Simulation summary

| Compound | Symmetry | Method | Theoretical band gap [eV] |
|---|---|---|---|
| LiTlSiF₆ | P312 | HSE | 6.32 |
| In₂Te | P-3m1 | HSE | 0.00 |
| ordered AgI₀.₂₅Cl₀.₇₅ | I-42m | r²SCAN+rVV10 | 1.56 |
| CsZnInCl4 | P21/m | HSE | 3.68 |
| Tl₂UPuS₄ | P2/m | HSE | 0.76 |
| RbMg₂In₂Cl₇ | C2/m | HSE | 4.24 |
| LaScTe₃ | Pnma | HSE | 1.42 |
| Li₃SbO₃ | I-43m | r²SCAN | 3.31 |
| NbZnAl | Imma | r²SCAN | 0.00 |
| InNbTe2 | P-6m2 | HSE | 0.00 |
| C₉H₂₁CuIN₃ | P-1 | r²SCAN+rVV10 | 3.03 |
| BaLaAuTeSe₂ | Cmcm | r²SCAN+rVV10 | 1.41 |
| MgGa₂F₆ | C2/c | HSE | 5.46 |
| Ba2ZnSi2 | C2/m | r²SCAN | 0.00 |
| SrEuAg₂Te₂F₂ | P4mm | r²SCAN | 0.47 |
| K₃VO₃Se | P2₁/m | HSE | 3.94 |
| CH4LiO3P | P21/c | HSE | 7.59 |
| ScNb₃(PO₄)₆ | R3 | HSE | 4.58 |
| Zr₃Mn₄Ge₄ | Immm | r²SCAN | 0.00 |
| K2ZrNb6Cl18 | R-3 | r²SCAN | 0.06 |
| Ca₄Sb₂S | I4/mmm | HSE | 1.44 |
| C₆H₁₀O₃ | P-1 | HSE | 3.74 |
| NaAgAl₂Te₄ | I-4 | HSE | 2.43 |
| K₄La₃PuO₈ | R-3m | HSE | 2.60 |